{"compound": "BiAu2BaSb(1 0 0)", "space_group": "#129", "system": "thickness t = 7.4 Å", "method": "SOGGA", "mean density of states in a window of roughly ±0.2 eV centred on E_F [states/eV per atom]": 0.427}
{"compound": "CuNi4(1 1 0)", "space_group": "#87", "system": "thickness t = 11.7 Å", "method": "PBEsol", "mean density of states in a window of roughly ±0.2 eV centred on E_F [states/eV per atom]": 1.563, "degree of spin polarisation around E_F [%]": -76.58, "maximum spin magnetic moment on a single atom [Bohr magnetons]": 0.718}
{"compound": "Sn3InIr2Ca2(0 1 0)", "space_group": "#8", "system": "thickness t = 8.7 Å", "method": "PBEsol", "mean density of states in a window of roughly ±0.2 eV centred on E_F [states/eV per atom]": 0.554}
{"compound": "TlCdCsCl6", "space_group": "#149", "method": "HSE06", "calculated energy gap [eV]": 3.75}
{"compound": "AuNbZr2(1 1 0)", "space_group": "#123", "system": "thickness t = 7.3 Å", "method": "MACE-MPA-0 (machine-learned potential)", "surface energy γ [J/m^2]": 1.55}
{"compound": "RhZr4Ge(1 0 0)", "space_group": "#97", "system": "thickness t = 13.1 Å", "method": "r2SCAN", "mean density of states in a window of roughly ±0.2 eV centred on E_F [states/eV per atom]": 0.985}
{"compound": "Ti2Hf3S5Se5", "space_group": "#8", "method": "r2SCAN", "calculated E_g (direct) [eV]": 0.248}
{"compound": "Ti4C3N", "space_group": "Pm-3m", "system": "neutral Ti vacancy (next to 6 C), 32-atom cell, from the pure elements", "method": "AM05", "remark": "doubtful: it includes the strain energy of another functional's geometry", "E_form [eV]": 8.45}
{"compound": "YSiO", "space_group": "R-3m", "method": "EV93", "hole conductivity effective mass (directional harmonic mean) [m_0]": 0.977}
{"compound": "cadmium(II) iodide (CdI2)", "space_group": "#166", "system": "two-dimensional (2D) nanosheet, 4 layers thick", "method": "HISS", "electron affinity (EA) [eV]": 3.61}
{"compound": "Ga2Ti5C3", "space_group": "#166", "system": "neutral titanium on the gallium site, 40-atom supercell, referenced to the pure elements", "method": "r2SCAN", "E_form [eV]": 1.58}
{"compound": "Cu3Co(0 1 0)", "space_group": "#12", "system": "thickness t = 3.7 Å", "method": "HISS", "E_vac − E_F [eV]": 4.28}
{"compound": "NiInGe", "space_group": "#216", "system": "neutral nickel on the germanium site, 24-atom supercell, referenced to the pure elements", "method": "HSE06", "remark": "doubtful: it includes the strain energy of another functional's geometry", "E_form [eV]": 1.06}
{"compound": "TiMo2", "space_group": "I4/mmm", "system": "(110) surface, 4.4 Å film", "method": "EAM (force field)", "surface energy γ [J/m^2]": 1.85}
{"compound": "FeCoAs", "space_group": "P31m", "system": "Mn substituting for Co, 1 in 9", "method": "r2SCAN", "mean density of states in a window of roughly ±0.4 eV centred on E_F [states/eV per atom]": 0.671, "degree of spin polarisation around E_F [%]": -31.47, "total spin moment per cell [Bohr magnetons]": 28.76, "maximum spin magnetic moment on a single atom [Bohr magnetons]": 3.057}
{"compound": "Cu3SbTe3S", "space_group": "Cm", "method": "HSE06", "calculated energy gap [eV]": 0.00}
{"compound": "ScYTe(1 0 0)", "space_group": "#129", "system": "thickness t = 6.3 Å", "method": "r2SCAN", "surface energy γ [J/m^2]": 0.92}
{"compound": "NiFe", "space_group": "P4/nmm", "system": "(100) surface, 6.1 Å film", "method": "r2SCAN", "mean density of states in a window of roughly ±0.2 eV centred on E_F [states/eV per atom]": 0.799, "degree of spin polarisation around E_F [%]": -68.86, "maximum spin magnetic moment on a single atom [Bohr magnetons]": 3.078}
{"compound": "Ba8Rh3Ag", "space_group": "R-3m", "system": "neutral Ag-on-Rh antisite, 24-atom cell", "method": "rev-vdW-DF2", "mean density of states in a window of roughly ±0.4 eV centred on E_F [states/eV per atom]": 0.647}
{"compound": "Pd4IrMg5", "space_group": "#123", "method": "SOGGA", "mean density of states in a window of roughly ±0.4 eV centred on E_F [states/eV per atom]": 0.331}
{"compound": "Sn4CdTe5(1 1 0)", "space_group": "#79", "system": "thickness t = 13.9 Å", "method": "PBEsol", "mean density of states in a window of roughly ±0.2 eV centred on E_F [states/eV per atom]": 0.112}
{"compound": "Al5GaN6", "space_group": "#156", "system": "neutral nitrogen vacancy defect (site 4 of 6), 48-site supercell", "method": "r²SCAN+D4", "remark": "doubtful", "total spin moment per cell [Bohr magnetons]": 0.187, "maximum spin magnetic moment on a single atom [Bohr magnetons]": 0.013}
{"compound": "Ir3Sc3Ge2Si", "space_group": "#157", "system": "neutral scandium on the iridium site, 27-atom supercell, referenced to the pure elements", "method": "HSE06", "remark": "doubtful: it includes the strain energy of another functional's geometry", "E_form [eV]": 0.97}
{"compound": "RbBaBr3", "space_group": "Pmmn", "system": "(100) surface, 12.2 Å film", "method": "r²SCAN+rVV10", "E_vac − E_VBM [eV]": 5.66}